Calculated properties

[DFT-r2SCAN] Pb3Sn3SeS5 (space group Cm), +0.75% biaxial strain in the (100) plane: E_strain = 0.486 meV per atom, mean in-plane stress σ∥ (positive = tensile) = 0.357 GPa
[r²SCAN+D3(BJ)] 1T-HfS2 (space group P-3m1), +1.2% uniaxial strain along [1-100]: E_strain = 1.367 meV per atom, uniaxial stress σ (positive in tension) = 1.737 GPa
[DFT-PBEsol] monoclinic Rb₂YScSe₄ (space group #10), +2.4% uniaxial deformation along [001], cell otherwise fixed: E_strain = 3.669 meV per atom, uniaxial stress σ (positive in tension) = 1.691 GPa
[PET-OMat-S (machine-learned potential)] YScIn2N4 (space group R3m), -3% uniaxial strain along [0001], other dimensions held: E_strain = 11.61 meV per atom, uniaxial stress σ (positive in tension) = -9.579 GPa
[DFT-r2SCAN] zinc-blende MgSe, ε_biax = +1.2% in the (111) plane: E_strain = 2.131 meV per atom, mean in-plane stress σ∥ (positive = tensile) = 1.096 GPa
[DFT-HSE06] cubic Cu₃PSe₄ (space group #215), ε_biax = +1% in the (001) plane, all other strains zero: E_strain = 1.761 meV per atom, mean in-plane stress σ∥ (positive = tensile) = 1.319 GPa
[revTPSS] wurtzite AlN (space group #186), ε_biax = -2.25% in the (112̄0) plane, all other strains zero: E_strain = 16.48 meV per atom, mean in-plane stress σ∥ (positive = tensile) = -11.46 GPa
[r²SCAN+D4] hexagonal InGaO₃ (space group #194), -0.75% uniaxial deformation along [112̄0]: E_strain = 0.395 meV per atom, uniaxial stress σ (positive in tension) = -1.480 GPa
[MACE-MPA-0 (machine-learned potential)] NiAs-type NbS (space group #194), ε_biax = -1.5% in the (101̄0) plane: E_strain = 6.701 meV per atom, mean in-plane stress σ∥ (positive = tensile) = -4.566 GPa
[DFT-r2SCAN] B3 ZnO, -0.8% uniaxial deformation along [110]: E_strain = 0.274 meV per atom, uniaxial stress σ (positive in tension) = -0.932 GPa
[SevenNet-0 (machine-learned potential)] SnSi2 (space group P3m1), +2.4% biaxial strain in the (0001) plane: E_strain = 8.713 meV per atom, mean in-plane stress σ∥ (positive = tensile) = 2.241 GPa
[GFN1-xTB (tight binding)] cubic BAs (space group F-43m), +1.8% shear strain between [110] and [001]: E_strain = 2.036 meV per atom, shear stress = 2.767 GPa
[r²SCAN+SOC] kesterite Cu₂ZnSnS₄, +3% uniaxial deformation along [001]: E_strain = 3.064 meV per atom, uniaxial stress σ (positive in tension) = 1.707 GPa
[DFT-HSE06] D022 VPd₃ (space group #139), ε_biax = -1% in the (001) plane: E_strain = 1.972 meV per atom
[GFN1-xTB (tight binding)] cubic W (space group #229), +1% uniaxial deformation along [111], cell otherwise fixed: E_strain = 2.647 meV per atom, uniaxial stress σ (positive in tension) = 4.617 GPa
[r²SCAN+SOC] Cu2CdSiSTe2Se (space group Cm), +2.4% shear strain between [100] and [010]: E_strain = 0.691 meV per atom, shear stress = 0.380 GPa
[TM] monoclinic Rb₂TlInO₄ (space group #10), ε_biax = +2% in the (010) plane: E_strain = 5.645 meV per atom, mean in-plane stress σ∥ (positive = tensile) = 2.910 GPa
[Hartree-Fock] cubic spinel Ge₃N₄, +1% uniaxial deformation along [001]: E_strain = 1.115 meV per atom, uniaxial stress σ (positive in tension) = 3.716 GPa
[PET-OMat-S (machine-learned potential)] tetragonal Zr₂PdSb₃ (space group #115), ε_biax = +3% in the (001) plane, all other strains zero: E_strain = 23.97 meV per atom, mean in-plane stress σ∥ (positive = tensile) = 5.294 GPa
[DFT (LDA)] t-HfO₂, +4.5% uniaxial deformation along [001]: E_strain = 19.85 meV per atom, uniaxial stress σ (positive in tension) = 12.59 GPa
[DFT (LDA)] orthorhombic Si₃Se₄ (space group #55), +1.6% uniaxial deformation along [010] (remark: doubtful: it relaxed to a cell whose proportions differ from the given one's by over 8%): E_strain = 1.494 meV per atom, uniaxial stress σ (positive in tension) = 1.522 GPa
[rev-vdW-DF2] trigonal SiP (space group #164), ε_biax = -1% in the (0001) plane: E_strain = 2.464 meV per atom, mean in-plane stress σ∥ (positive = tensile) = -1.932 GPa
[GFN1-xTB (tight binding)] trigonal SiC (space group #156), ε_biax = +1.5% in the (112̄0) plane: E_strain = 7.136 meV per atom, mean in-plane stress σ∥ (positive = tensile) = 6.624 GPa
[DFT-r2SCAN] LiLa2AuO2Se2 (space group P-4m2), +0.8% biaxial strain in the (001) plane: E_strain = 1.028 meV per atom, mean in-plane stress σ∥ (positive = tensile) = 1.052 GPa